Relaxed structures from a DFT study of these cases:
- Nb in place of one Cu atom in the top plane of the Cu(100) surface
- Nb in place of one Cu atom 1.8 Å below the Cu(100) surface
- Nb in place of one Cu atom 3.6 Å below the Cu(100) surface
- Nb in place of one Cu atom 5.4 Å below the Cu(100) surface

They can include metastable forms, forms that only their symmetry keeps from distorting, and reference structures, such as a clean host or a free molecule. Many lattices were held, and may come from another functional. Learned potentials proposed many of the starting structures, and made any amorphous part.

A slab (62 Cu and 1 Nb atoms), relaxed in rev-vdW-DF2 with the first 18 atoms held:
63
Lattice="7.6515 0 0 0 7.6515 0 0 0 24.3" pbc="T T F"
Cu 1.275 1.275 5.5
Cu 3.826 1.275 5.5
Cu 6.376 1.275 5.5
Cu 1.275 3.826 5.5
Cu 3.826 3.826 5.5
Cu 6.376 3.826 5.5
Cu 1.275 6.376 5.5
Cu 3.826 6.376 5.5
Cu 6.376 6.376 5.5
Cu 0 0 7.303
Cu 2.55 0 7.303
Cu 5.101 0 7.303
Cu 0 2.55 7.303
Cu 2.55 2.55 7.303
Cu 5.101 2.55 7.303
Cu 0 5.101 7.303
Cu 2.55 5.101 7.303
Cu 5.101 5.101 7.303
Cu 1.272 1.272 9.112
Cu 3.829 1.272 9.112
Cu 6.376 1.275 9.114
Cu 1.272 3.829 9.112
Cu 3.829 3.829 9.112
Cu 6.376 3.826 9.114
Cu 1.275 6.376 9.114
Cu 3.826 6.376 9.114
Cu 6.376 6.376 9.11
Cu -0.001 -0.001 10.927
Cu 5.101 -0.001 10.927
Cu 2.549 2.549 10.898
Cu 5.103 2.55 10.92
Cu 7.649 2.55 10.92
Cu 2.55 5.103 10.92
Cu 5.101 5.101 10.927
Cu 7.651 5.101 10.927
Cu 2.55 7.649 10.92
Cu 1.283 1.283 12.716
Cu 3.816 1.283 12.716
Cu 6.376 1.276 12.733
Cu 1.283 3.816 12.716
Cu 3.816 3.816 12.717
Cu 6.375 3.824 12.734
Cu 1.276 6.376 12.734
Cu 3.824 6.375 12.734
Cu 6.375 6.375 12.733
Cu 0.001 0.001 14.533
Cu 2.549 0.02 14.525
Cu 5.1 0 14.532
Cu 0.02 2.549 14.525
Cu 5.085 2.549 14.524
Cu 0 5.1 14.532
Cu 2.549 5.085 14.524
Cu 5.099 5.1 14.532
Cu 2.552 2.552 14.572
Cu 1.261 1.26 16.326
Cu 3.847 1.259 16.325
Cu 6.378 1.315 16.305
Cu 1.259 3.847 16.325
Cu 3.846 3.846 16.325
Cu 6.377 3.779 16.304
Cu 1.315 6.378 16.305
Cu 3.779 6.377 16.304
Nb 6.373 6.373 16.476

A slab (62 Cu and 1 Nb atoms), relaxed in rev-vdW-DF2 with the first 18 atoms held:
63
Lattice="7.6515 0 0 0 7.6515 0 0 0 24.3" pbc="T T F"
Cu 1.275 1.275 5.5
Cu 3.826 1.275 5.5
Cu 6.376 1.275 5.5
Cu 1.275 3.826 5.5
Cu 3.826 3.826 5.5
Cu 6.376 3.826 5.5
Cu 1.275 6.376 5.5
Cu 3.826 6.376 5.5
Cu 6.376 6.376 5.5
Cu 0 0 7.303
Cu 2.55 0 7.303
Cu 5.101 0 7.303
Cu 0 2.55 7.303
Cu 2.55 2.55 7.303
Cu 5.101 2.55 7.303
Cu 0 5.101 7.303
Cu 2.55 5.101 7.303
Cu 5.101 5.101 7.303
Cu 1.276 1.275 9.111
Cu 3.826 1.271 9.105
Cu 6.376 1.275 9.111
Cu 1.276 3.825 9.112
Cu 3.826 3.83 9.106
Cu 6.376 3.825 9.112
Cu 1.271 6.375 9.117
Cu 3.826 6.375 9.114
Cu 6.381 6.375 9.117
Cu 0 0.017 10.929
Cu 2.555 0.007 10.92
Cu 5.097 0.007 10.92
Cu 0.001 2.548 10.916
Cu 2.562 2.548 10.911
Cu 5.09 2.548 10.911
Cu 0 5.082 10.929
Cu 2.555 5.091 10.92
Cu 5.097 5.091 10.92
Cu 1.294 1.308 12.731
Cu 6.359 1.308 12.731
Cu 1.293 3.785 12.73
Cu 6.36 3.785 12.73
Cu 1.293 6.373 12.684
Cu 3.826 6.372 12.73
Cu 6.36 6.373 12.684
Cu 3.827 1.286 12.751
Cu 3.827 3.805 12.75
Cu 0.001 0.006 14.396
Cu 0.001 5.089 14.395
Cu 2.541 5.111 14.508
Cu 5.111 5.111 14.507
Cu 2.541 7.63 14.509
Cu 5.112 7.631 14.508
Cu 2.564 2.545 14.646
Cu 5.093 2.545 14.647
Cu 0.002 2.546 14.654
Cu 1.288 1.092 16.349
Cu 3.829 1.086 16.348
Cu 6.371 1.089 16.348
Cu 1.288 3.999 16.348
Cu 3.829 4.003 16.347
Cu 6.371 4.002 16.347
Nb 0.011 6.372 16.55
Cu 2.596 6.369 16.669
Cu 5.078 6.369 16.669

A slab (62 Cu and 1 Nb atoms), relaxed in rev-vdW-DF2 with the first 18 atoms held:
63
Lattice="7.6515 0 0 0 7.6515 0 0 0 24.3" pbc="T T F"
Cu 1.275 1.275 5.5
Cu 3.826 1.275 5.5
Cu 6.376 1.275 5.5
Cu 1.275 3.826 5.5
Cu 3.826 3.826 5.5
Cu 6.376 3.826 5.5
Cu 1.275 6.376 5.5
Cu 3.826 6.376 5.5
Cu 6.376 6.376 5.5
Cu 0 0 7.303
Cu 2.55 0 7.303
Cu 5.101 0 7.303
Cu 0 2.55 7.303
Cu 2.55 2.55 7.303
Cu 5.101 2.55 7.303
Cu 0 5.101 7.303
Cu 2.55 5.101 7.303
Cu 5.101 5.101 7.303
Cu 1.273 1.274 9.118
Cu 3.826 1.276 9.117
Cu 6.378 1.274 9.118
Cu 1.276 3.826 9.117
Cu 3.826 3.826 9.093
Cu 6.375 3.826 9.117
Cu 1.273 6.378 9.118
Cu 3.826 6.375 9.117
Cu 6.378 6.378 9.118
Cu 0 0 10.939
Cu 2.553 0 10.931
Cu 5.099 0 10.931
Cu 0 2.553 10.932
Cu 2.557 2.558 10.914
Cu 5.094 2.558 10.915
Cu 0 5.099 10.931
Cu 2.558 5.094 10.914
Cu 5.094 5.094 10.914
Cu 1.302 1.302 12.731
Cu 3.826 1.285 12.749
Cu 6.35 1.302 12.731
Cu 1.284 3.826 12.749
Cu 3.825 3.826 12.748
Cu 6.367 3.826 12.749
Cu 1.302 6.35 12.731
Cu 3.826 6.368 12.749
Cu 6.35 6.35 12.731
Nb 0 -0.001 14.638
Cu 2.58 0.001 14.579
Cu 5.071 0.001 14.58
Cu 0 2.58 14.579
Cu 2.551 2.552 14.586
Cu 5.1 2.552 14.586
Cu 0 5.071 14.579
Cu 2.551 5.101 14.586
Cu 5.1 5.101 14.586
Cu 1.302 1.303 16.442
Cu 3.825 1.283 16.354
Cu 6.348 1.303 16.442
Cu 1.282 3.826 16.354
Cu 3.826 3.828 16.359
Cu 6.37 3.826 16.353
Cu 1.303 6.349 16.443
Cu 6.348 6.349 16.443
Cu 3.826 6.371 16.354

A slab (62 Cu and 1 Nb atoms), relaxed in rev-vdW-DF2 with the first 18 atoms held:
63
Lattice="7.6515 0 0 0 7.6515 0 0 0 24.3" pbc="T T F"
Cu 1.275 1.275 5.5
Cu 3.826 1.275 5.5
Cu 6.376 1.275 5.5
Cu 1.275 3.826 5.5
Cu 3.826 3.826 5.5
Cu 6.376 3.826 5.5
Cu 1.275 6.376 5.5
Cu 3.826 6.376 5.5
Cu 6.376 6.376 5.5
Cu 0 0 7.303
Cu 2.55 0 7.303
Cu 5.101 0 7.303
Cu 0 2.55 7.303
Cu 2.55 2.55 7.303
Cu 5.101 2.55 7.303
Cu 0 5.101 7.303
Cu 2.55 5.101 7.303
Cu 5.101 5.101 7.303
Cu 1.276 1.276 9.136
Cu 3.827 1.277 9.117
Cu 6.375 1.276 9.116
Cu 1.276 3.828 9.117
Cu 3.84 3.84 9.111
Cu 6.364 3.84 9.111
Cu 1.276 6.375 9.116
Cu 3.84 6.364 9.111
Cu 6.364 6.364 9.11
Cu 2.584 2.585 10.917
Cu 7.617 2.585 10.917
Cu 2.584 7.618 10.917
Cu 7.618 7.618 10.916
Cu 5.102 2.553 10.951
Cu 2.553 5.102 10.951
Cu 5.102 5.102 10.972
Cu 7.649 5.102 10.95
Cu 5.102 7.649 10.95
Nb 1.276 1.276 12.752
Cu 3.864 1.276 12.805
Cu 6.342 1.276 12.805
Cu 3.822 3.822 12.804
Cu 6.38 3.822 12.804
Cu 1.276 3.864 12.805
Cu 1.276 6.342 12.805
Cu 3.822 6.381 12.804
Cu 6.381 6.381 12.803
Cu 5.103 5.103 14.636
Cu 5.104 0.001 14.651
Cu 2.574 2.575 14.669
Cu 5.103 2.55 14.651
Cu 7.63 2.575 14.669
Cu 0.001 5.104 14.65
Cu 2.55 5.104 14.65
Cu 2.575 7.63 14.669
Cu 7.631 7.63 14.669
Cu 1.277 1.278 16.401
Cu 3.824 1.278 16.428
Cu 6.382 1.277 16.429
Cu 1.278 3.825 16.429
Cu 3.835 3.836 16.427
Cu 6.371 3.835 16.427
Cu 1.278 6.382 16.429
Cu 3.835 6.371 16.427
Cu 6.371 6.371 16.428

A slab (62 Cu and 1 Nb atoms), relaxed in rev-vdW-DF2 with the first 18 atoms held:
63
Lattice="7.6515 0 0 0 7.6515 0 0 0 24.3" pbc="T T F"
Cu 1.275 1.275 5.5
Cu 3.826 1.275 5.5
Cu 6.376 1.275 5.5
Cu 1.275 3.826 5.5
Cu 3.826 3.826 5.5
Cu 6.376 3.826 5.5
Cu 1.275 6.376 5.5
Cu 3.826 6.376 5.5
Cu 6.376 6.376 5.5
Cu 0 0 7.303
Cu 2.55 0 7.303
Cu 5.101 0 7.303
Cu 0 2.55 7.303
Cu 2.55 2.55 7.303
Cu 5.101 2.55 7.303
Cu 0 5.101 7.303
Cu 2.55 5.101 7.303
Cu 5.101 5.101 7.303
Cu 1.299 1.299 9.102
Cu 3.826 1.28 9.13
Cu 6.352 1.299 9.102
Cu 1.28 3.826 9.13
Cu 3.826 3.826 9.129
Cu 6.371 3.826 9.13
Cu 1.299 6.352 9.102
Cu 3.826 6.371 9.13
Cu 6.352 6.352 9.102
Nb 0 0 10.975
Cu 2.586 0.001 10.966
Cu 5.066 0 10.966
Cu 0 2.585 10.966
Cu 2.55 2.551 10.963
Cu 5.101 2.551 10.963
Cu 0 5.066 10.966
Cu 2.55 5.102 10.963
Cu 5.101 5.101 10.963
Cu 1.305 1.305 12.836
Cu 3.826 1.284 12.8
Cu 6.346 1.305 12.836
Cu 1.284 3.826 12.8
Cu 3.826 3.826 12.796
Cu 6.368 3.826 12.8
Cu 1.305 6.347 12.836
Cu 6.346 6.347 12.836
Cu 3.826 6.368 12.8
Cu 0 0.001 14.607
Cu 2.561 0.001 14.63
Cu 5.09 0 14.63
Cu 0 2.561 14.63
Cu 2.561 2.562 14.642
Cu 5.09 2.562 14.642
Cu 0 5.091 14.63
Cu 2.561 5.091 14.641
Cu 5.09 5.09 14.642
Cu 1.273 1.275 16.376
Cu 3.825 1.281 16.392
Cu 6.377 1.274 16.376
Cu 1.28 3.827 16.392
Cu 3.826 3.826 16.429
Cu 6.371 3.826 16.392
Cu 1.274 6.378 16.376
Cu 3.826 6.371 16.392
Cu 6.378 6.378 16.376
